{"formula": "Nb3Si5As", "sg": "C2, #5", "xc": "r2SCAN+SOC", "ΔHf [eV/atom]": -0.49}
{"formula": "Sc3Sb2Se", "sg": "P-3m1, #164", "case": "lattice fixed to that of Y3Sb2Se", "xc": "PBEsol", "resistivity ρ at 300 K [μΩ-cm]": 56.2}
{"formula": "WNb2CN2", "sg": "Amm2, #38", "xc": "rev-vdW-DF2", "calculated Eg [eV]": 0.00}
{"formula": "ZnS", "sg": "P3m1", "xc": "HSE06", "calculated lowest direct bandgap [eV]": 3.303, "observed": "ZnS (sphalerite, F-43m): band gap 3.7 eV (0 K)"}
{"formula": "KBrCl2", "sg": "R-3m", "case": "+3% shear strain between [1-100] and [0001]", "xc": "LDA", "ΔE vs. the undeformed cell [meV atom⁻¹]": -0.026, "shear stress τ [GPa]": -0.015}
{"formula": "ScYCTe", "sg": "P6_3mc, #186", "xc": "HSE06", "remark": "without LO-TO splitting", "ω_max(Γ) [cm-1]": 508}
{"formula": "AgCuY", "sg": "C2/m, #12", "xc": "r2SCAN", "mean Ag-site bond distance (CN = 4) [Å]": 2.765}
{"formula": "AlAsO4", "sg": "I4_1md, #109", "xc": "HSE06", "calculated Eg [eV]": 2.84}